Computed values

PET-MAD-S 1.6 (machine-learned potential) predicts that ordered Ga0.5Al0.5P0.5Sb0.5 [P2221] has a V/N of 25 Å^3/atom.